With RPBE, we obtain for N interstitial at the asymmetric Σ75 (3 -4 0)/(2 -11 10) grain boundary in bcc Mo (52.2°) (MLIP stability rank 76/147 (rank 1 most stable), solute coverage 0.67 atoms/nm²) (remark: not checked against measurements) an E_seg relative to the most stable site in bulk Mo (negative if bound) of -0.89 eV.